formula & space group & functional & result \\
\hline
Y5As2O10Cl & C2/m & r²SCAN & abs(CQ) for Cl 8.63 MHz; highest pure quadrupole resonance frequency of chlorine 4.54 MHz \\
AlGd2Ge2 & C2/c & r²SCAN & abs(CQ) for Al 4.20 MHz; highest pure quadrupole resonance frequency of aluminum 1.12 MHz; electric field gradient (EFG) Vzz at germanium nuclei 13.0 ×10²¹ V/m²; ηQ(Ge) 0.76; abs(CQ) for Ge 61.5 MHz; highest pure quadrupole resonance frequency of germanium 9.76 MHz \\
CoRu3 & P63/mmc & r²SCAN & abs(CQ) for Ru 5.72 MHz; highest pure quadrupole resonance frequency of ruthenium 1.53 MHz \\
V2NbTi2B6 & Cmmm & r²SCAN & abs(CQ) for Nb 35.9 MHz; highest pure quadrupole resonance frequency of niobium 5.99 MHz; electric field gradient (EFG) Vzz at vanadium nuclei 2.27 ×10²¹ V/m²; ηQ(V) 0.55; abs(CQ) for V 2.86 MHz; highest pure quadrupole resonance frequency of vanadium 0.593 MHz \\
Ca2GeSe3 & Immm & r²SCAN+rVV10 & abs(CQ) for Ge 4.50 MHz; highest pure quadrupole resonance frequency of germanium 0.719 MHz \\
Cr2NaCs3Br9 & P-3m1 & r²SCAN+U+rVV10 & abs(CQ) for Cr 19.5 MHz; highest pure quadrupole resonance frequency of chromium 9.76 MHz \\
InTaO4 & Pbcn & r²SCAN & abs(CQ) for Ta 301 MHz; highest pure quadrupole resonance frequency of tantalum 57.6 MHz \\
Nb2Sc2C3 & C2/m & r²SCAN & abs(CQ) for Nb 65.3 MHz; highest pure quadrupole resonance frequency of niobium 10.9 MHz \\
kieserite-type MgSeO4·H2O & C2/c & r²SCAN & abs(CQ) for H 0.214 MHz; highest pure quadrupole resonance frequency of hydrogen 0.165 MHz; electric field gradient (EFG) Vzz at selenium nuclei -2.08 ×10²¹ V/m²; ηQ(Se) 0.86 \\
Cs2UCl6 & P-3m1 & r²SCAN+U & abs(CQ) for Cl 6.95 MHz; highest pure quadrupole resonance frequency of chlorine 3.53 MHz \\
Am3O3S & R-3 & r²SCAN & abs(CQ) for S 4.38 MHz; highest pure quadrupole resonance frequency of sulfur 2.19 MHz \\
La6Pd13Zn4 & Im-3m & r²SCAN & abs(CQ) for Zn 24.6 MHz; highest pure quadrupole resonance frequency of zinc 7.37 MHz \\